Simulation summary

| Formula | Functional | Remark | Migration energy of the Cu–vacancy pair on Ir sites along [1̄11] [eV] | Migration energy of the Cu–vacancy pair on Ir sites along [14̄5] [eV] | Cu interstitial(cy) migration barrier along [1̄11] [eV] | Cu interstitial(cy) migration barrier along [14̄5] [eV] |
|---|---|---|---|---|---|---|
| Cu GB diffusion in fcc Ir (along the Σ7 (321)[1̄11] symmetric tilt GB) | DFT (PBEsol) | the same calculation in r2SCAN missed its lab check | 1.27 | 1.34 | 2.64 | 3.15 |